Computed values

## TiMoTe4 (Pmn21, orthorhombic), free-standing 2D crystal, 2 layers
LDA results
density of states within about 0.2 eV of the Fermi level: 0.662 states/eV per atom

## Mo3B2(100) surface (P4/mbm, tetragonal), 6.0 Å film
PBE results
density of states within about 0.2 eV of the Fermi level: 0.503 states/eV per atom

## RhCuAl4 (I422, tetragonal)
PBE results
density of states within about 0.2 eV of the Fermi level: 0.379 states/eV per atom

## TaNbAsP (Imm2)
r2SCAN results
density of states within about 0.2 eV of the Fermi level: 0.156 states/eV per atom